First-principles data

Formula; Space group; Case; Theory; Remark; Result
fluorite-type CoSi₂; Fm3̄m, no. 225; (111) surface, film thickness 12.2 Å; LDA; -; calculated band gap 0.00 eV
B1 MgS; -; (001) surface, film thickness 13.1 Å; PBE; -; conduction band minimum below the vacuum level 2.81 eV
hexagonal Co1 Ge2 Ir1 Mn2; P6̄m2, no. 187; (112̄0) surface, film thickness 4.1 Å; SevenNet-l3i5 (machine-learned potential); -; specific surface energy 1.52 J/m2
orthorhombic C1 Ge7 Si8; Amm2, no. 38; -; MACE-MPA-0 (machine-learned potential); -; compression modulus 71 GPa
B3 AlP; -; (110) surface, film thickness 11.7 Å; PBE; -; "average nearest-neighbor distance ⟨dNN⟩ 2.356 Å; z_max − z_min of the slab's atomic positions 10.10 Å; separation of the closest pair of atoms 2.332 Å"
HfSiO4; P-421m; (100) surface, 9.0 Å film; PBEsol; -; conduction band minimum below the vacuum level 3.13 eV
MoPt2-type VNi₂; -; (010) surface, film thickness 8.8 Å; MEAM (force field); -; specific surface energy 2.54 J/m2
In3NAs2; I-4m2; (100) surface, 4.1 Å film; PBEsol; -; specific surface energy 0.47 J/m2
tetragonal As1 Ba1 Fe2 P1; I4mm, no. 107; (100) surface, film thickness 7.7 Å; PET-OMat-S (machine-learned potential); -; specific surface energy 1.08 J/m2
cubic Ir2 Zn11; I4̄3m, no. 217; ruthenium substituting for iridium, 1/4 substitution; PBE; doubtful; density of electronic states g(E) within roughly 0.4 eV on either side of the Fermi level 0.381 states/eV per atom
orthorhombic Ni1 Si1; Pmmn, no. 59; neutral nickel vacancy defect, calculated in a cell of 32 atoms; r2SCAN; -; "avg. 1NN radial relaxation around the defect (+ outward, − inward) -0.034 Å; largest host-atom relaxation distance 0.049 Å"
trigonal Al1 As3 Ga1 In1; P3m1, no. 156; (112̄0) surface, film thickness 6.2 Å; PBEsol; -; ionization energy 5.13 eV